At the LAK on r²SCAN geometries level, an O atom (bonded to 3 In; 3.35 Å from the defect) at interstitial H (charge -1; as a hydroxyl; nearest metals Zn at 2.5 Å, In at 2.7 Å, In at 2.7 Å, Ga at 2.9 Å and Ga at 3.6 Å) in amorphous InGaZnO4 of low density (4.75 g/cm³) (remark: such values missed their lab check; a learned potential made the glass; it may ionize in a larger cell; metals trap two of the electrons, and in HSE06 such forms are almost never as stable as charge +1) shows a ¹⁷O quadrupole coupling C_Q (eQV_zz/h) of 5.17 MHz.
According to LAK on r²SCAN geometries, an O atom (bonded to 1 In, 1 Ga and 1 Zn; to 1 In, 1 Ga and 2 Zn without the defect; 2.49 Å from the defect) at an O vacancy holding one H (charge -1; as H on metal; the missing O was bonded to 2 In, 1 Ga and 1 Zn; nearest metals In at 2.0 Å, In at 2.2 Å, Ga at 2.2 Å, Zn at 2.3 Å and Ga at 3.5 Å) in amorphous In-Ga-Zn oxide (In:Ga:Zn = 1:3:2) (remark: such values missed their lab check; a learned potential made the glass; metals trap two of the electrons, and in HSE06 such forms are almost never as stable as charge +1) has a ¹⁷O quadrupole coupling C_Q (eQV_zz/h) of 4.16 MHz.
According to HSE06 on r²SCAN geometries, an O atom (bonded to 2 In and 1 Ga; 2.78 Å from the defect) at an O vacancy holding two H (charge +2; as one H on metal and a hydroxyl; the missing O was bonded to 3 In; nearest metals In at 1.8 Å, In at 2.3 Å, In at 2.3 Å, In at 3.2 Å and In at 3.6 Å) in amorphous phase of In-Ga-Zn-O with 10:1:1 cation stoichiometry (remark: such values missed their lab check; a learned potential made the glass) has a ¹⁷O quadrupole coupling C_Q (eQV_zz/h) of 5.94 MHz.
At the r²SCAN with semicore states level, an O atom (bonded to 1 In and 2 Ga at 1.80 to 2.10 Å) in amorphous phase of In-Ga-Zn-O with 1:2:1 cation stoichiometry (defect-free, quenched sample 1) (remark: such values missed their lab check; a learned potential made the glass) shows a ¹⁷O quadrupole coupling C_Q (eQV_zz/h) of 3.82 MHz.